Calculated properties

* Sc2Se3 (Fddd): r2SCAN meta-GGA net spin moment 0.00 Bohr magnetons per atom
* Ti4O3N (Pm-3m): r2SCAN meta-GGA net spin moment 0.03 Bohr magnetons per atom
* marcasite-type FeP2 (Pnnm): r²SCAN+rVV10 net spin moment 0.00 Bohr magnetons per atom
* Y5Mg4Ru4 (I4/mmm): r2SCAN meta-GGA net spin moment 0.00 Bohr magnetons per atom
* Sn2Sb2Se5 (Pnma): r2SCAN meta-GGA net spin moment 0.00 Bohr magnetons per atom
* Ag4HgGe2S7 (Cc): r²SCANh net spin moment 0.00 Bohr magnetons per atom
* HfZn (Pm-3m): r²SCAN+rVV10 net spin moment 0.00 Bohr magnetons per atom
* Mo12NiSi3 (Fm-3): r2SCAN meta-GGA net spin moment 0.00 Bohr magnetons per atom